r²SCAN run on MnCa4Te5 (R-3m) finished: enthalpy of formation = -1.6 eV per atom
r²SCAN run on Th2PuO6 (P-3m1) finished: calculated minimum direct band gap = 1.57 eV
r²SCAN run on Mg3SiS4Br2 (I4_1/amd) finished: average volume per atom = 24 Å³/atom
r²SCAN run on CeTlNa3O5 (P-1), no spin finished: calculated VBM–CBM gap = 2.2 eV
r²SCAN run on La2MgBeO5 (Imma) finished: net magnetization = 0.0 μB/atom
HSEsol run on BaZnOS (Cmcm) finished: calculated minimum direct band gap = 3.70 eV, crystal density = 5.52 g cm⁻³, decomposition energy (negative if stable) = -21 meV/atom
r²SCAN+rVV10 run on PdMnTe (P4/nmm) finished: crystal density = 8.20 g cm⁻³, decomposition energy (negative if stable) = 80 meV/atom, E_coh = 3.89 eV per atom, DOS at the Fermi level = 0.01 per eV per atom
r²SCAN run on Mg2LiGe (Fm-3m) finished: net magnetization = 0.0 μB/atom
r²SCAN run on CrS3 (Pnnm) finished: crystal density = 3.37 g cm⁻³, E_coh = 3.70 eV per atom
DD-r²SCANH with spin-orbit coupling run on rhodium vanadate (Pnc2) finished: DD-r²SCANH E_g(min. direct) − E_g(fundamental) = 0.40 eV
r²SCAN run on NbScS2 (P6_3/mmc) finished: K_0 = 141 GPa
r²SCAN run on KMgBi (P4/nmm) finished: r2SCAN electronic dielectric constant = 7.97
r²SCAN run on Ag3SbS4 (R3c) finished: net magnetization = 0.0 μB/atom
r²SCAN+U run on CoAs2O7 (C2) finished: average volume per atom = 11 Å³/atom
r²SCAN+rVV10 run on AlZn2SbTe2 (Imm2) finished: enthalpy of formation = -0.4 eV per atom
r²SCAN+U run on Fe2KF6 (P4/mmm) finished: enthalpy of formation = -2.7 eV per atom
r²SCAN run on CaLi4O3 (R-3m) finished: calculated VBM–CBM gap = 5.3 eV
r²SCAN run on Ta2GdGe2 (P4/mmm) finished: net magnetization = 1.4 μB/atom
r²SCAN run on Bi2Mo (I4/mcm) finished: G = 30 GPa, modulus of elasticity in tension = 81 GPa
r²SCAN+U run on InNiF6 (P2/c) finished: crystal density = 4.81 g cm⁻³, decomposition energy (negative if stable) = 45 meV/atom
r²SCAN run on Fe6Sr5O18 (R3m) finished: crystal density = 4.95 g cm⁻³, E_coh = 5.09 eV per atom
r²SCAN+U run on nickel rhodite (Imma) finished: calculated minimum direct band gap = 1.12 eV
r²SCAN run on titanium diarsenide (P4/nmm) finished: net magnetization = 0.0 μB/atom
r²SCAN+rVV10 run on AlScN2 (P3m1) finished: enthalpy of formation = -1.7 eV per atom